Simulation summary

crystal & symmetry & case & functional & remark & net p spin on the atom (in its PAW sphere) [electrons] \\
\hline
monoclinic HfO$_{2}$ & P2$_{1}$/c & Sc$_\text{Hf}$–Cu$_\text{i}$, charge -1, spin 1/2, about C1 symmetry, nucleus: O with 4 Hf at 2.09 to 2.30 Å and 1 Cu at 2.27 Å, 2.27 Å from the atom with the most spin & HSE06 & this charge is never the stable one & 0.046 \\
hexagonal GaN & - & Sc$_\text{Ga}$–N$_\text{i}$, charge +1, spin 1, about Cs symmetry, nucleus: N with 1 N at 1.26 Å, 1 Ga at 1.93 Å and 1 Sc at 2.12 Å, part of the defect and with the most spin & HSE06 & - & 0.568 \\
monoclinic ZrO$_{2}$ & P2$_{1}$/c & vanadium substituting for Zr, charge 0, spin 1/2, about C1 symmetry, nucleus: O with 1 V at 1.87 Å and 2 Zr at 2.09 to 2.18 Å, 1.87 Å from the atom with the most spin & HSE06 & - & 0.002 \\
h-BN & P63/mmc & Al on B's site next to B on N's site, at the measured lattice, charge -1, spin 1/2, about Cs symmetry, nucleus: N with 3 B at 1.43 to 1.47 Å, 2.51 Å from the atom with the most spin, mean of 2 alike & HSE06 & - & 0.021 \\
ZrHfO$_{4}$ & Pc & La$_\text{Zr}$–Sr$_\text{Hf}$, polar orthorhombic phase, Hf and Zr in alternate (001) planes, charge 0, spin 1/2, about C1 symmetry, nucleus: O with 2 Zr at 2.14 to 2.20 Å, 1 Hf at 2.23 Å and 1 O at 2.26 Å, with the most spin & HSE06 & the defect's images may have set the spin's place & 0.448 \\
β-Ga$_{2}$O$_{3}$ & - & Be$_\text{Ga}$–In$_\text{Ga}$, charge +1, spin 1, on the Ga site with 4 O at a mean 1.84 Å and the Ga site with 6 O at a mean 2.00 Å, about C1 symmetry, nucleus: Be with 4 O at 1.60 to 1.76 Å, part of the defect, 1.76 Å from the atom with the most spin & HSE06 & - & -0.013 \\
α-Al$_{2}$O$_{3}$ & - & C$_\text{O}$–Si$_\text{Al}$, charge 0, spin 1/2, about C1 symmetry, nucleus: O with 4 Al at 1.86 to 1.97 Å, 2.73 Å from the atom with the most spin & HSE06 & - & 0.027 \\
cubic Y$_{2}$O$_{3}$ & Ia-3 & Hf$_\text{Y}$–O$_\text{i}$, charge 0, spin 1/2, on the Y site with 6 O at a mean 2.28 Å, about C1 symmetry, nucleus: O with 1 Hf at 2.14 Å and 3 Y at 2.22 to 2.34 Å, 2.51 Å from the atom with the most spin & HSE06 & this charge is never the stable one & 0.015 \\